r²SCAN gives EuLiSb in Pnma, #62 a ρ of 5.96 g cm⁻³, an E_hull (compound itself excluded from the hull) of -90 meV/atom, an atomisation energy per atom of 3.22 eV/atom and a density of states at the Fermi energy of 0.12 per eV per atom.
r²SCAN gives Al8Cu3Re8 in I4/mmm, #139 (spin polarisation off) a ρ of 11.55 g cm⁻³, an atomisation energy per atom of 5.57 eV/atom and a density of states at the Fermi energy of 0.37 per eV per atom.
r2SCAN+rVV10 gives Ba3FeTe5 in P-62m, #189 a ρ of 6.17 g cm⁻³, an E_hull (compound itself excluded from the hull) of 57 meV/atom, an atomisation energy per atom of 4.07 eV/atom and a density of states at the Fermi energy of 0.07 per eV per atom.
GGA-PBE gives half-Heusler RuTeZr a ρ of 8.43 g cm⁻³ and an atomisation energy per atom of 5.82 eV/atom.
r2SCAN+U gives Cr3O2 in C2/m, #12 a ρ of 5.06 g cm⁻³ and a density of states at the Fermi energy of 0.136 per eV per atom.
r²SCAN predicts that BeNTa3 in Cmcm, #63 has a ρ of 14.31 g cm⁻³, an E_hull (compound itself excluded from the hull) of -63 meV/atom, an atomisation energy per atom of 7.26 eV/atom and a density of states at the Fermi energy of 0.22 per eV per atom.
r²SCAN gives Na2Sn5Zn in C2, #5 a ρ of 5.16 g cm⁻³, an E_hull (compound itself excluded from the hull) of -20 meV/atom and an atomisation energy per atom of 2.66 eV/atom.
r2SCAN+U predicts that F3Mn in P4/mbm, #127 has a ρ of 3.33 g cm⁻³, an E_hull (compound itself excluded from the hull) of 23 meV/atom and a density of states at the Fermi energy of 0.13 per eV per atom. As measured, F3Mn (triclinic, distorted rhombohedral, P-1) has a density of 3.66 g/cm³ (powder, X-ray diffraction).